{"formula": "RbAu3Se2", "sg": "P-3m1", "xc": "SG4", "VRH shear modulus G [GPa]": 7.23, "aggregate Young's modulus Y (VRH) [GPa]": 18.36, "C11 [GPa]": 29.35, "C12 [GPa]": 12.70, "C13 [GPa]": 9.99, "C33 [GPa]": 11.75}
{"formula": "Hf3Zr2Mn", "sg": "Cmmm", "xc": "MACE-MPA-0 (machine-learned potential)", "VRH shear modulus G [GPa]": 43.60, "aggregate Young's modulus Y (VRH) [GPa]": 115.5, "Hill-averaged Poisson ratio": 0.325, "polycrystalline longitudinal sound velocity [km/s]": 4.004, "speed of sound (shear waves, polycrystal) [km/s]": 2.039, "Debye temperature from elastic wave velocities [K]": 249.0}